Calculated properties

Compound	Symmetry	System	Theory	Remark	Result
Ge atom inserted into amorphous La2O3	-	total charge +2, sample mean over the set of cells	PBEsol on r²SCAN geometries	not checked against measurements; a learned potential made the glass; a saddle is unconfirmed; a lower path may be missing; the glass settles at the lowest site, which raises the barrier	activation barrier for moving 10 Å from the ground-state site 5.62 eV
corundum (alumina)	-	F_{O}–La_{Al} pair, charge 0, spin 1/2, about C1 symmetry, nucleus: O with 4 Al at 1.87 to 2.01 Å, 1.9 Å from the atom with the most spin	HSE06 hybrid DFT	this charge is never the stable one	¹⁷O HFC principal value A_ii (lowest in magnitude) -60.0 MHz; ¹⁷O principal hyperfine coupling constant (middle by magnitude) -60.3 MHz; ¹⁷O HFC principal value A_ii (greatest in magnitude) -75.3 MHz; core-polarisation term of the isotropic ¹⁷O HFCC 2.75 MHz
ordered Hf0.5Zr0.5O2	Pc	W_{Hf}–H_{i} pair, overall spin moment 2 μB when the defect charge is -1, 1 μB when it is -2, metastable arrangement when it is -1	HISS	the host also self-traps holes; such values missed their lab check	vertical emission energy for radiative capture of a hole by the defect in charge state -2 4.00 eV
SiH3N(CH3)2* → SiH2N(CH3)2* + H* on CoSi(100) (Co/Si-terminated) with 3.2 nm⁻² of preadsorbed N,N'-dimethylacetamidinate	-	1.56 nm² cell, Me-amd: N,N'-dimethylacetamidinate	r²SCAN+rVV10//rev-vdW-DF2	the same calculation in rev-vdW-DF2 missed its lab check on clean surfaces' barriers; the layer has a lower arrangement that the search missed; the slab's lower magnetic state isn't used; the clean surface's cell may differ in width	change in transition-state energy from the clean surface, with both energies relative to the gas 1.70 eV
amorphous In-Zn oxide (In:Zn = 1:3)	-	O atom (neighbours Zn at 2.00 Å (which has 4 O), Zn at 2.00 Å (4 O), Zn at 2.09 Å (4 O), In at 2.16 Å (5 O); 3.21 Å from the defect) at an O vacancy (charge 0; the missing O was bonded to 2 In and 2 Zn; nearest metals In at 1.5 Å, In at 2.0 Å, Zn at 2.5 Å, Zn at 2.9 Å and Zn at 3.0 Å)	HSE06 ΔSCF on r²SCAN geometries	not checked against measurements; a learned potential made the glass; includes a lasting rearrangement of the glass	ΔBE(O 1s) relative to the O mean in the defect-free film 0.83 eV
solvated second intermediate (INT2) in F⁻ cleavage of the Si-Si bond of cluster Si(OH)3-SiH(SiH3)2 (Si model) in aqueous solution	-	3 further explicit waters, etchant at 1 mol/L, associative path; at this point: with the bond broken and a new group on the center	ωB97M-V/SMD//B3LYP-D4	-	partial charge on the central Si from IAO population analysis 1.99 e; partial charge on the leaving silicon from intrinsic atomic orbital analysis -0.44 e; Si–F Wiberg index for the newly created bond 0.61
individual Ge atom on the (110) surface of W	-	-	transition-state theory on PBEsol with r²SCAN+rVV10's prefactor	the same calculation in r2SCAN+rVV10 missed its lab check on barriers	k_hop per path along the easiest direction (T = 25 °C) 23 s⁻¹; k_hop per path along the easiest direction (T = 100 °C) 4000 s⁻¹; k_hop per path along the easiest direction (T = 250 °C) 1.4e+06 s⁻¹; k_hop per path along the easiest direction (T = 400 °C) 3.7e+07 s⁻¹
CH2CCHC* → CHCCHC* + H* on Ir(100)	-	-	rev-vdW-DF2	this method missed its lab check	E_a from the adsorbed reactant 0.09 eV
ferroelectric orthorhombic hafnium oxide	-	Ti_{Hf}–O_{i} pair, charge -1, spin 1/2, about C1 symmetry, nucleus: Hf with 7 O at 2.06 to 2.23 Å, 2.06 Å from the atom with the most spin	r²SCAN on HSE06 geometries	this charge is never the stable one; the electron may be partly the host's own	net unpaired spin inside the atomic Voronoi polyhedron -0.009 electrons
O vacancy in the interfacial region of orthorhombic HfO2(100) on amorphous SiO2	-	3.0 Å from interface 1 on the orthorhombic HfO2 side, site coordinated by 4 Hf	HSE06 hybrid DFT	one site in one model; a metastable level; this method missed its lab check	ε_vert(0 → -1) − E_VBM(orthorhombic HfO2) 6.21 eV; Franck-Condon shift in the final state of the 0 → -1 charge transition 0.75 eV; ε_vert(-1 → 0) − E_VBM(orthorhombic HfO2) 4.48 eV; Franck-Condon shift in the final state of the -1 → 0 charge transition 0.97 eV; mass-weighted distortion ΔQ (0/-1) 3.8 amu^½ Å
(101) face of α-cristobalite (SiO2) bearing 4.9 single silanols (≡Si–OH) per square nanometre	-	reaction O-H* + BCl3 + NMe3 → O-BCl2* + NMe3·HCl (first ligand exchange), periodic cell with a 1.63 nm² cross section	r²SCAN+rVV10	-	E_HOMO − E_vac of the slab before the reaction step -8.31 eV; lowest unoccupied orbital energy of the unreacted slab on the vacuum scale -1.59 eV
the first intermediate in the aqueous cleavage of the Si-N bond of Si(NHSiH3)(NH2)2-NH2 (a cluster model of silicon nitride) by acid hydrolysis with H3O⁺	-	3 further explicit waters, etchant at 1 mol/L, associative path; at this point: adduct	ωB97M-V/SMD//B3LYP-D4	-	WBI of the Si–N bond to the leaving group 0.82; partial charge on the leaving nitrogen from intrinsic atomic orbital analysis -1.04 e